Computed values

Task: estimate the PBEsol on HSE06 geometries result for the (Cl_i + Se_Si) complex in Si (charge 0, spin 1/2, about Cs symmetry, nucleus: Cl with 1 Si at 2.06 Å, part of the defect, 3.03 Å from the atom with the most spin) (remark: probably depends on the cell's size; sensitive to the k-mesh; rough, as it's sensitive to the k-mesh; the isotropic part lacks core polarization; in a test radical the isotropic part was over 25% off the all-electron value).
Answer: isotropic ³⁵Cl hyperfine coupling a 8.51 MHz and axial ³⁵Cl hyperfine coupling b (A∥ = a + 2b) 1.30 MHz